Simulation summary

SrCuBi (P-6m2) by GGA-PBEsol => C13 16.54 GPa, C33 72.12 GPa, C44 21.30 GPa, ν_VRH 0.257, v_L (polycrystal) 3.391 km/s, aggregate shear-wave velocity V_S 1.940 km/s
Sr4BaS5 (I4/mmm) by r²SCAN => C13 18.58 GPa, C33 113.5 GPa, C44 25.07 GPa, ν_VRH 0.235, v_L (polycrystal) 5.005 km/s, aggregate shear-wave velocity V_S 2.947 km/s
Ti2CoCu (I4/mmm) by r²SCAN => C13 120.2 GPa, C33 165.3 GPa, C44 87.48 GPa, maximum local spin moment 0.776 μ_B, ν_VRH 0.312, v_L (polycrystal) 5.668 km/s
MgAu2CoC (P4/mmm) by HSE (remark: doubtful: the run may have ended in a false, metastable or unconverged electronic or spin state) => C13 62.71 GPa, C33 240.6 GPa, C44 16.07 GPa
Mn4Co3Fe (P4/mmm) by LDA => C13 215.9 GPa, C33 327.5 GPa, C44 160.8 GPa, maximum local spin moment 2.548 μ_B, MAE per atom (> 0 for easy axis) -0.008 meV per atom, volumetric magnetocrystalline anisotropy K_mc (positive for easy axis, negative for easy plane) -0.129 MJ/m³
TlHgSbBr6 (P312) by r²SCAN => C13 12.18 GPa, C33 14.77 GPa, C44 4.79 GPa, ν_VRH 0.380, v_L (polycrystal) 2.042 km/s, aggregate shear-wave velocity V_S 0.898 km/s
HfCdMg2 (P4/mmm), on the lattice of TiCdMg2 by HSE => C13 58.38 GPa, C33 133.3 GPa, C44 66.33 GPa, ν_VRH 0.364
ZrNbCoSi2 (I-4m2) by r²SCAN => C13 115.6 GPa, C33 285.3 GPa, C44 54.86 GPa, maximum local spin moment 1.549 μ_B, ν_VRH 0.328, v_L (polycrystal) 6.245 km/s
PdNi5 (P-62m), on the lattice of MnNi5 by GGA-PBEsol => C13 197.7 GPa, C33 448.0 GPa, C44 70.71 GPa, maximum local spin moment 0.689 μ_B, ν_VRH 0.355, v_L (polycrystal) 6.199 km/s
Ta4RhFe3 (P4/mmm) by GGA-PBEsol => C13 215.3 GPa, C33 303.9 GPa, C44 64.85 GPa, maximum local spin moment 1.340 μ_B, ν_VRH 0.392, v_L (polycrystal) 4.685 km/s
Cs4CdAs2 (R-3m) by BLYP+D3(BJ) => C13 8.33 GPa, C33 30.75 GPa, C44 3.80 GPa, ν_VRH 0.333, v_L (polycrystal) 2.355 km/s, aggregate shear-wave velocity V_S 1.177 km/s
KIrS2 (P-3m1) by LDA => C13 44.56 GPa, C33 120.3 GPa, C44 35.42 GPa, ν_VRH 0.275, v_L (polycrystal) 4.765 km/s, aggregate shear-wave velocity V_S 2.653 km/s
Ca2Al2Se5 (P-3m1) by r2SCAN+D3(BJ) => C13 16.65 GPa, C33 50.43 GPa, C44 14.96 GPa, ν_VRH 0.266
Sr4HgPb2 (R-3m) by r²SCAN => C13 15.28 GPa, C33 52.92 GPa, C44 20.80 GPa, ν_VRH 0.213, v_L (polycrystal) 3.003 km/s, aggregate shear-wave velocity V_S 1.813 km/s
Hf2MoMn3 (R-3m) by GGA-PBEsol => C13 155.1 GPa, C33 325.7 GPa, C44 59.68 GPa, maximum local spin moment 1.075 μ_B, ν_VRH 0.344, v_L (polycrystal) 4.992 km/s
CsCaP (P4/nmm) by GGA-PBEsol => C13 15.75 GPa, C33 37.57 GPa, C44 7.52 GPa, ν_VRH 0.277, v_L (polycrystal) 3.492 km/s, aggregate shear-wave velocity V_S 1.940 km/s